* AgAsSe2 (R-3m): DFT (PBE) ΔHf -0.1 eV atom⁻¹; vs experiment: AgAsSe2 (phase not stated): formation enthalpy -54.4 kJ/mol (298 K, EMF)
* rhombohedral Sn2AsBr (R-3m): r2SCAN+rVV10 ΔHf -0.3 eV atom⁻¹
* orthorhombic boron nitride (Amm2): r2SCAN+D4 ΔHf -1.2 eV atom⁻¹; vs experiment: BN (hexagonal, P63/mmc): formation enthalpy -254.4 kJ/mol (298 K)
* RbVMoO6 (Pnma): DFT (r2SCAN) ΔHf -2.3 eV atom⁻¹